formula & symmetry & system & functional & remark & result \\
\hline
BaBe$_2$N$_2$ & I4/mcm & - & r2SCAN & - & lattice thermal conductivity along a at 300 K by the Boltzmann equation in r2SCAN 17.12 W/(m K); lattice thermal conductivity along b at 300 K by the Boltzmann equation in r2SCAN 17.12 W/(m K); lattice thermal conductivity along c at 300 K by the Boltzmann equation in r2SCAN 5.43 W/(m K); free path beyond which half of the heat is carried at 300 K by the Boltzmann equation in r2SCAN 17.2 nm; mean lattice thermal conductivity with one isotope of each element at 300 K by the Boltzmann equation in r2SCAN 13.28 W/(m K); share of the heat-carrying phonons' scattering that is by four-phonon collisions at 300 K by the Boltzmann equation in r2SCAN 8.4 % \\
K$_2$LiGaF$_6$ & Fm$\bar{3}$m & - & r2SCAN & - & bulk modulus 56 GPa \\
V$_3$Mn$_3$Si$_2$ & R32 & - & r2SCAN & - & largest atomic moment 1.86 μB; magnetisation 0.31 T; size of the spin polarisation at Fermi level 26 % \\
Ca2LaN & R-3m & - & r2SCAN & - & density 3.32 g/cm³; energy above competing phases 86 meV/atom; cohesive energy 3.91 eV/atom; states at Fermi level 0.76 per eV per atom \\
double perovskite Sr$_2$TbRuO$_6$ & - & - & HSE06 & 4f levels left out & calculated least direct gap 2.56 eV \\
Ag$_3$SbS$_4$ & Pmn2$_1$ & - & r2SCAN & - & electronic permittivity by r2SCAN 7.95 \\
ordered GeTe$_{0.75}$S$_{0.25}$ & Pmn2$_1$ & - & BSE on r2SCAN & - & linear dichroism of the S K edge 0.11 Mb; depth of the S K edge's first peak under the conduction band by the Bethe-Salpeter equation -1.1 eV \\
SrTi$_2$O$_5$ & C2 & (100) surface plane & r2SCAN & - & surface energy 0.91 J/m2 \\